First-principles data

With r2SCAN+U fit to orders, we obtain for FeCrO3 (R3c) (transition: Néel) a Curie-Weiss temperature from energy mapping of -777 K. With r2SCAN+U fit to orders, we obtain for Cs2V2HF5 (Ama2) (transition: Néel) a Curie-Weiss temperature from energy mapping of -454 K, a spin-wave bandwidth from exchange constants fitted to magnetic orderings of 53 meV and a spin-wave velocity (total-energy mapping) of 20.2 km/s. Calculations on MnO (manganese(II) oxide) (Amm2) (transition: Néel) with r2SCAN+U fit to orders yield a Curie-Weiss temperature from energy mapping of -855 K. Experiment gives MnO (fcc, Fm-3m) a Curie-Weiss temperature of -610 K. With r2SCAN+U fit to orders, we obtain for Mn2O3 (manganese(III) oxide) (Cc) (transition: Curie) a Curie-Weiss temperature from energy mapping of 240 K, a spin-wave bandwidth from exchange constants fitted to magnetic orderings of 66 meV and a spin-wave stiffness D from energy mapping of 55 meV Å². Experiment gives Mn2O3 (phase not stated) a Curie-Weiss temperature of -188 K. Calculations on NaFeS2 (I-42d) (transition: Néel) with r2SCAN fit to orders yield a Curie-Weiss temperature from energy mapping of -2487 K, a spin-wave bandwidth from exchange constants fitted to magnetic orderings of 194 meV and a spin-wave velocity (total-energy mapping) of 70.0 km/s. Calculations on Ba6FeO7 (Immm) (transition: Néel) with r2SCAN+U fit to orders yield a Curie-Weiss temperature from energy mapping of -289 K, a spin-wave bandwidth from exchange constants fitted to magnetic orderings of 39 meV and a spin-wave velocity (total-energy mapping) of 21.6 km/s. With r2SCAN+U+rVV10 fit to orders, we obtain for Fe3O2Br5 (Imm2) (transition: Néel) a Curie-Weiss temperature from energy mapping of -1084 K. With r2SCAN+U fit to orders, we obtain for Mg3NiMn2O6 (P-3m1) (transition: Néel) a Curie-Weiss temperature from energy mapping of -320 K. With r2SCAN+U fit to orders, we obtain for MnBr2 (manganese(II) bromide) (C2/m) (transition: Curie) a Curie-Weiss temperature from energy mapping of -28 K, a spin-wave bandwidth from exchange constants fitted to magnetic orderings of 13 meV and a spin-wave stiffness D from energy mapping of 15 meV Å². As measured, MnBr2 (phase not stated) has a Curie-Weiss temperature of -2 K (70 to 180 K). Calculations on Ca2Mn2SbAs3 (Imm2) (transition: Néel) with r2SCAN+rVV10 fit to orders yield a Curie-Weiss temperature from energy mapping of -2263 K, a spin-wave bandwidth from exchange constants fitted to magnetic orderings of 178 meV and a spin-wave velocity (total-energy mapping) of 44.2 km/s. With r2SCAN+U fit to orders, we obtain for LiCoPO4 (lithium cobalt phosphate) (Pc) (transition: Néel) a Curie-Weiss temperature from energy mapping of -7 K. In the lab, LiCoPO4 (Pnma) shows a Curie-Weiss temperature of -90 K. With PBE+U fit to orders, we obtain for CoF3 (cobalt trifluoride) (C2/c) (transition: Néel) a Curie-Weiss temperature from energy mapping of -778 K, a spin-wave bandwidth from exchange constants fitted to magnetic orderings of 91 meV and a spin-wave velocity (total-energy mapping) of 30.3 km/s. With r2SCAN+rVV10 fit to orders, we obtain for VI2 (Pnma) (transition: Curie) a Curie-Weiss temperature from energy mapping of 79 K, a spin-wave bandwidth from exchange constants fitted to magnetic orderings of 21 meV and a spin-wave stiffness D from energy mapping of 44 meV Å². Experimentally, VI2 (black) has a Curie-Weiss temperature of -140 K. With r2SCAN+U fit to orders, we obtain for Mn3TaO6 (P1) (transition: Curie) a Curie-Weiss temperature from energy mapping of -131 K. With r2SCAN fit to orders, we obtain for Sr2ZrReO6 (P21/c) (transition: Néel) a Curie-Weiss temperature from energy mapping of -552 K. With r2SCAN+U fit to orders, we obtain for KCoF4 (Cmcm) (transition: Néel) a Curie-Weiss temperature from energy mapping of -506 K, a spin-wave bandwidth from exchange constants fitted to magnetic orderings of 63 meV and a spin-wave velocity (total-energy mapping) of 26.2 km/s.